PBE run on CsCl-type CsAu in Pm-3m, -1% uniaxial strain along [110] (remark: without LO-TO splitting) finished: highest-frequency Γ mode without LO–TO splitting = 49 1/cm
PBEsol run on LiIn2 in P-3m1 finished: ΔEf = -0.17 eV per atom
PBE run on BCT-zinc monoxide, uniaxially strained by +2% along [001] (remark: doubtful) finished: static dielectric constant κ = 10.5 [expt.: unstrained ZnO (P63mc): static permittivity = 8.84 (300 K, for longitudinal acoustic mode)]
PBE+D3 run on LaSH in P4/nmm finished: elastic stiffness constant C44 = 46.98 GPa, νH = 0.265, longitudinal acoustic velocity (polycrystalline average) = 4.950 km/s, transverse elastic wave velocity in the polycrystal = 2.798 km/s, elastic-constant Debye temperature TD = 355.5 K
PET-OMAD-S+D3(BJ) (machine-learned potential) run on MgZnO2 in P3m1, -1% biaxial strain in the (10-10) plane finished: average volume per atom = 11.5 Å³ per atom
SevenNet-l3i5+D3(BJ) (machine-learned potential) run on LaAlO3 in I4/mcm finished: relative energy E_rel (reference: Imma structure) = 0.57 meV per atom
LDA run on Ge4S2SeTe in Pm finished: ΔEf = -0.23 eV per atom
PBE+U run on CePd2Si2 in I4/mmm finished: magnetic moment = 0.00 μ_B/atom
vdW-DF-cx run on LaIrGe in I41md finished: average volume per atom = 22.5 Å³ per atom
HSE06 run on LiF2H in R-3m finished: theoretical VBM–CBM gap = 10.32 eV
PBEsol run on beta-quartz GeO2 in P6222, at 8 GPa finished: density = 3.851 g/cm3, relative volume variation = -8.450 % [expt.: GeO2 (phase not stated) at ambient pressure: density = 4.28 g/cm³]
PET-OMat-S (machine-learned potential) run on Fe2PtNi in Pmm2 finished: lowest optical phonon frequency at Γ (imaginary shown as negative) = 72.44 1/cm
PET-OMAD-S (machine-learned potential) run on PdAg2 in Immm, at 6 GPa finished: average volume per atom = 15.2 Å³ per atom
PBE+D3(BJ) run on In3GaP4 in P-43m finished: average volume per atom = 24.4 Å³ per atom
r²SCAN+rVV10 run on Ga3AlP3As in Cm, uniaxially strained by +3% along [010], zero transverse strain finished: theoretical minimum vertical band gap = 1.640 eV
HSE06 run on hexagonal diamond elemental silicon in P63/mmc finished: theoretical minimum vertical band gap = 1.722 eV [expt.: Si (Fd-3m): smallest direct gap = 3.4 eV (300 K)]
r²SCAN+SOC run on Ta3Mo2C5 in Immm, under biaxial strain of +1% in the (100) plane finished: density of states within about 0.2 eV of the Fermi energy = 0.436 states/eV per atom
PBEsol+U run on KRbCu2O3 in R-3m, at 3 GPa finished: density of states within about 0.2 eV of the Fermi energy = 0.482 states/eV per atom
LDA run on Tl2As2SnS6 in P-3, under biaxial strain of +1.2% in the (0001) plane finished: hole eff. mass (directional harmonic avg.) = 1.442 m_e
HSEsol run on GeSSe, 2D sheet (remark: doubtful: the step to a band edge, which was taken from another method's bands, may not hold here) finished: ionization potential = 6.36 eV
PBE run on Mn2Fe2PtNi5 in P4mm, uniaxially strained by -1% along [001] finished: density of states within about 0.2 eV of the Fermi energy = 1.019 states/eV per atom, spin polarization near EF = -43.39 %, largest local spin magnetic moment μ_spin = 3.343 Bohr magnetons, energy relative to the unstrained structure = 0.288 meV per atom, σ (uniaxial, tension positive) = -0.843 GPa
SCAN run on RuAl3Cu2 in P4mm, at 1.5 GPa finished: theoretical VBM–CBM gap = 0.00 eV
r2SCAN run on Mn4BiB3O10 in Cm finished: magnetic moment = 0.00 μ_B/atom
HSE06@PBE run on trilithium nitride in P6/mmm, uniaxially strained by +1% along [0001] finished: theoretical minimum vertical band gap = 2.233 eV
RPBE run on wurtzite gallium(III) antimonide in P63mc, optimized starting from the Cmc2_1 phase finished: relative energy E_rel (reference: Pm-3m structure) = -341.6 meV per atom
PW91 run on ScAlN2 in P3m1 (remark: doubtful: it includes the strain energy of another functional's geometry) finished: ΔEf = -1.52 eV per atom
PBEsol run on Zn2SeTe in R3m finished: bulk modulus K = 56 GPa
PBE run on hafnium zirconate in I41/a, uniaxially strained by +0.8% along [001] finished: average Poisson strain = -0.078 %
PBE+D3(BJ) run on HfTiPtSe6 in P3m1, under biaxial strain of +1.5% in the (0001) plane finished: out-of-plane strain ε⊥ for the (0001) orientation = -1.058 %
PBEsol run on TaNb7N8 in Fmm2, uniaxially strained by -1% along [001] finished: average volume per atom = 10.6 Å³ per atom
PBE run on NaMoO2 in R-3m finished: density of states within about 0.2 eV of the Fermi energy = 0.267 states/eV per atom, Fermi velocity averaged over the Fermi surface = 6.235 10⁵ m/s
r2SCAN run on SbNi6AsO12 in F-43m finished: magnetic moment = 0.50 μ_B/atom